Simulation summary

With DFT (r2SCAN), we obtain for CoAg3 (P4/nmm) a density of 10.13 g/cm³, an energy above competing phases of 25 meV/atom, a cohesive energy of 3.31 eV/atom and a states at Fermi level of 0.45 per eV per atom.
With DFT (r2SCAN), we obtain for CuSc$_{2}$N (P4/nmm, tetragonal) (remark: the magnetic order is undecided) a largest atomic moment of 0.29 μB, a magnetisation of 0.05 T, a size of the spin polarisation at Fermi level of 42 % and a lead of parallel spins over the best other order of 0.0 meV per magnetic atom.
With DFT (r2SCAN), we obtain for Ga$_{2}$Zn$_{2}$Co$_{4}$Mn$_{7}$V(201) (P$\bar{4}$2m, tetragonal) a surface energy of 2.06 J/m².
Calculations on SnAl$_{2}$Cu$_{13}$S$_{16}$ (Cm, monoclinic) with DFT (r2SCAN) yield a net moment of 0.00 μB per atom.